r2SCAN meta-GGA predicts that an O atom (bonded to 1 In and 3 Zn; 2.83 Å from the defect) at an O vacancy holding one H (charge +1; as H on metal; the missing O was bonded to 3 In; nearest metals In at 2.0 Å, In at 2.1 Å, In at 2.3 Å, Zn at 3.1 Å and In at 3.1 Å) in non-crystalline InGaZnO₄ (remark: such values missed their lab check; a learned potential made the glass) has an electric quadrupole coupling constant C_Q of the O-17 nucleus of -1.24 MHz and a quadrupolar asymmetry of 0.43.